Simulation summary

Li3CaVN3 (space group C2/m)
functional: r2SCAN+rVV10
net magnetic moment μ: 0.00 Bohr magnetons per atom

S8TlV5 (space group Cm)
functional: r²SCAN
net magnetic moment μ: 0.14 Bohr magnetons per atom

MoSW2 (space group P4/nmm)
functional: r2SCAN+rVV10
net magnetic moment μ: 0.00 Bohr magnetons per atom

ordered Hg0.5Cd0.5O (space group C2/m)
functional: r2SCANh
net magnetic moment μ: 0.00 Bohr magnetons per atom

AsBrCdHg (space group Pmma)
functional: r2SCAN+D4
net magnetic moment μ: 0.00 Bohr magnetons per atom

Cl6CoLiW (space group P2)
functional: r2SCAN+U
net magnetic moment μ: 0.00 Bohr magnetons per atom

CsO2V (space group I-42d)
functional: r2SCAN+rVV10
net magnetic moment μ: 0.50 Bohr magnetons per atom

Tb2Mg (space group I4/mmm)
functional: PBE
remark: 4f moments left out
net magnetic moment μ: 0.11 Bohr magnetons per atom

Ni2P2U3 (space group C2/m)
functional: r²SCAN
net magnetic moment μ: 1.07 Bohr magnetons per atom

BiCl6Sb (space group P21)
functional: r2SCAN+D4
net magnetic moment μ: 0.00 Bohr magnetons per atom

Cd2Se4Th (space group Cccm)
functional: r2SCAN+rVV10
net magnetic moment μ: 0.00 Bohr magnetons per atom

Br7Cs3Sn2 (space group I4/mmm)
functional: HSEsol
net magnetic moment μ: 0.00 Bohr magnetons per atom

BiPbY2Zn (space group P63/mmc)
functional: r²SCAN
net magnetic moment μ: 0.00 Bohr magnetons per atom

Cd3Hg4Sr7 (space group P4/mmm)
functional: r²SCAN
net magnetic moment μ: 0.00 Bohr magnetons per atom

EuF3Li (space group R-3c)
functional: r2SCAN+rVV10
net magnetic moment μ: 1.40 Bohr magnetons per atom

CrFeMgO4 (space group P4122)
functional: r²SCAN
net magnetic moment μ: 0.29 Bohr magnetons per atom

AlBa2Si2Zn (space group Pmm2)
functional: r²SCAN
net magnetic moment μ: 0.12 Bohr magnetons per atom

MoSi (space group P4/nmm)
functional: r²SCAN
net magnetic moment μ: 0.00 Bohr magnetons per atom

NiPb2Y (space group Cmcm)
functional: r²SCAN
net magnetic moment μ: 0.00 Bohr magnetons per atom

FeMnMoO6 (space group I212121)
functional: PBE
net magnetic moment μ: 0.00 Bohr magnetons per atom

MnNa2O6Re (space group P-1)
functional: r²SCAN
net magnetic moment μ: 0.00 Bohr magnetons per atom

ordered Hf0.8Zr0.2O2 (space group R-3m)
functional: r²SCAN
net magnetic moment μ: 0.00 Bohr magnetons per atom

half-Heusler BiNiY
functional: r²SCAN
net magnetic moment μ: 0.00 Bohr magnetons per atom

CuKPdS3 (space group C2/m)
functional: r²SCAN
net magnetic moment μ: 0.00 Bohr magnetons per atom